DFT results

When TlNiPaS3 (Cmcm) is calculated with r2SCAN shifted to the HSE06 gap, the index of refraction for a-polarized light (589 nm) is 3.71, the index of refraction for b-polarized light (589 nm) is 3.19 and the real part of the refractive index for E ∥ c at 589 nm is 4.41.